At the DFT-HSE06 level, Ca3Co3(AsO4)4 (space group #14) shows a max. abs. magnetic moment per Co atom (within atomic spheres) of 2.58 Bohr magnetons. According to DFT-r2SCAN, Sr2Cu2Ga3 (space group C2/m) has an abs. cross section per particle volume (small sphere in water, 400–700 nm) of 19 μm²/μm³ and an abs. cross section per particle volume (small sphere in water, 700–1350 nm) of 5.9 μm²/μm³. According to DFT-r2SCAN, RhPt3In2 (space group Pmc21) has a number of electrons in occupied 4d states per Rh atom of 8.4, a centroid of the occupied Rh 4d PDOS (EF = 0) of -2.05 eV, a number of electrons in occupied 5d states per Pt atom of 9.0, a centroid of the occupied Pt 5d PDOS (EF = 0) of -3.24 eV, a number of electrons in occupied 5s states per In atom of 1.1 and a centroid of the occupied In 5s PDOS (EF = 0) of -6.80 eV. According to DFT-r2SCAN, Ca2LuTaO6 (space group P21/c) has an electron effective mass mn* (density of states) of 1.0 m0, an effective conduction band density of states (300 K) of 2.7e+19 per cm³, an energy separation to the next conduction band of 0.07 eV, a hole effective mass of 2.2 m0, a m*_DOS,h of 3.8 m0 and an effective density of states at the valence band edge at 300 K of 1.8e+20 per cm³. According to r²SCAN+rVV10, CsPrTiSe4 (space group #11) has a mh* along b of 0.42 m0, a hole mass 4° off the a-axis of 1.8 m0 and a mh* (4° from c*) of 7.5 m0. According to r²SCAN+rVV10, Ba4Si3Br2 (space group #14) has an enthalpy of formation of -1.2 eV atom⁻¹. At the DFT-r2SCAN level, CaIrPtGe2 (space group P4/nmm) shows an enthalpy of formation of -0.8 eV atom⁻¹. According to r²SCAN+rVV10, TiGeSe3 (space group #2) has a hole mass mh at 5 degrees from [1−10] of 0.53 m0, a hole mass mh at 12 degrees from [110] of 1.8 m0 and a mh* (11° from c*) of 6.2 m0. According to r²SCAN+rVV10, SrPdPtBi2 (space group #11) has a shear elastic modulus of 16.5 GPa, a Young's modulus of elasticity of 46.4 GPa, a Poisson ratio of 0.40, a theoretical density of 10.6 g cm⁻³, a bulk modulus of elasticity of 80.4 GPa and an AU of 0.35. According to r²SCAN+rVV10, C13H13Br3O3 (space group #2) has an electron effective mass mn* (density of states) of 8.8 m0, an effective conduction band density of states (300 K) of 6.6e+20 per cm³, an energy separation to the next conduction band of 0.02 eV, a hole effective mass of 5.5 m0, a m*_DOS,h of 5.9 m0 and an effective density of states at the valence band edge at 300 K of 3.6e+20 per cm³. According to DFT-r2SCAN, CuIn2S3Cl (space group R-3m) has an occupied S 3p band center relative to the valence band maximum of -3.06 eV, a number of electrons in occupied 3p states per Cl atom of 5.4 and an occupied Cl 3p band center relative to the valence band maximum of -3.99 eV. According to DFT-r2SCAN, Sr2Au6GaSi (space group #166) has a Sr 4d partial density of states at the Fermi level per eV per Sr atom of 0.41, an Au 5d partial density of states at the Fermi level per eV per Au atom of 0.061, a Ga 4s partial density of states at the Fermi level per eV per Ga atom of 0.069, a Ga 4p partial density of states at the Fermi level per eV per Ga atom of 0.29 and a Si 3p partial density of states at the Fermi level per eV per Si atom of 0.30. At the DFT-r2SCAN level, Ag8Zn3Al2 (space group #12) shows a real part of the dielectric function at 633 nm of -14 and an Im(ε) at 633 nm of 15. At the r²SCAN+rVV10 level, Ba3Te2 (space group #166) shows a reflectance at 450 nm of 22 %, a reflectance at 550 nm of 15 %, a reflectance at 633 nm of 13 % and a reflectance at 650 nm of 12 %. According to DFT-r2SCAN, Sc3GeSe2 (space group #71) has a resistivity–mean free path product along the worst axis of 24.0 ×10⁻¹⁶ Ω m². At the DFT-r2SCAN level, Mg4TiRh5 (space group #123) shows an unscreened free-carrier plasma energy ħω_p of 5.18 eV, a smallest principal Drude plasma energy ħω_p of 4.58 eV, a position of the lowest plasmon resonance of 14.58 eV, a −ε′/ε″ (633 nm) of 0.21, a fraction of incident sunlight absorbed by an opaque specimen of 38 % and a luminous transmittance of a 10 nm thick film of 30 %. According to r²SCAN+rVV10, BaNdAuSe2S (space group #63) has a V/N of 26 Å3/atom. According to r²SCAN+rVV10, La4GeSiSe2 (space group Imma) has a fraction of incident sunlight absorbed by an opaque specimen of 64 %, a luminous transmittance of a 10 nm thick film of 48 %, a hyperbolic window width of 0.00 eV and a mean interband ε″ (800–2500 nm) of 15. At the DFT-r2SCAN level, Pd3Au3InAl2 (space group #189) shows a nearest-neighbour Au–Al distance of 2.54 Å and a nearest-neighbour Pd–In distance of 2.76 Å. According to DFT-r2SCAN, La2NiPt3Ga4 (space group P-4m2) has an interband imaginary permittivity ε″ at 3 eV of 8.5 and an interband imaginary permittivity ε″ at 5 eV of 7.4. At the DFT-r2SCAN level, LaLuNi2Al4 (space group #38) shows a reflectance at 450 nm of 51 %, a reflectance at 550 nm of 56 %, a reflectance at 633 nm of 55 % and a reflectance at 650 nm of 55 %. According to r²SCAN+U+rVV10, HgTi2I6 (space group #12) has an electron effective mass along b of 3.4 m0, a conduction-band effective mass at 12° from [101] of 4.3 m0 and a [10−1]-direction electron mass of 9.0 m0. At the DFT-r2SCAN level, Ag2VF7 (space group #15) shows an energy separation ΔE to the next valence band of 0.27 eV. According to DFT-HSE06, LuInBr6 (space group C2) has a computed smallest direct gap of 3.82 eV and a computed band gap including spin-orbit coupling of 3.70 eV. According to DFT-r2SCAN, Sc2ZrNiAg2Al3 (space group #38) has an ωp of 3.37 eV, an rms band velocity at the Fermi level of 3.62 ×10⁵ m/s, a ρ0λ product of 16.4 ×10⁻¹⁶ Ω m², a smallest principal plasma frequency of 2.73 eV, a largest principal value of ωp of 4.16 eV and a ρλ along the most favorable axis of 10.0 ×10⁻¹⁶ Ω m². At the DFT-r2SCAN level, BaSr2Ga2Ge2 (space group #71) shows an ωp of 2.34 eV, an rms band velocity at the Fermi level of 4.71 ×10⁵ m/s, a ρ0λ product of 43.4 ×10⁻¹⁶ Ω m², a smallest principal plasma frequency of 0.88 eV, a largest principal value of ωp of 3.10 eV and a ρλ along the most favorable axis of 24.4 ×10⁻¹⁶ Ω m². At the DFT-r2SCAN level, Zr5Si2Sb2 (space group #64) shows a colour parameter L* of 72, a CIELAB red-green coordinate a* of 0.00, a CIE 1976 b* coordinate of 3 and a metric chroma C*ab of 3. At the DFT-r2SCAN level, Mg2Rh5ZnSi2 (space group #127) shows a nearest-neighbour Rh–Si distance of 2.30 Å, a nearest-neighbour Rh–Zn distance of 2.60 Å and a nearest-neighbour Mg–Si distance of 2.68 Å. At the DFT-r2SCAN level, Hf4AlC2Sb (space group #187) shows a N(EF) including spin-orbit coupling of 0.30 per eV per atom. At the DFT-r2SCAN level, elemental gadolinium (Gd) (space group #67) shows an abs. cross section per particle volume (small sphere in water, 400–700 nm) of 24 μm²/μm³ and an abs. cross section per particle volume (small sphere in water, 700–1350 nm) of 6.2 μm²/μm³. At the DFT-r2SCAN level, NbFeRuSn (space group #216) shows an average Bader charge of Nb of 1.07 e, an average Bader charge of Fe of -0.10 e, an average Bader charge of Ru of -1.07 e and an average Bader charge of Sn of 0.10 e. At the r²SCAN+rVV10 level, MgZnTe2 (space group #160) shows a mean Mg Bader volume of 7.4 Å^3, a mean Zn Bader volume of 17.4 Å^3 and a mean Te Bader volume of 49.0 Å^3.